According to DFT-PBEsol, the (100) surface of HfO2 (P42/nmc) (3.6 Å film) has an E_vac − E_VBM of 6.13 eV.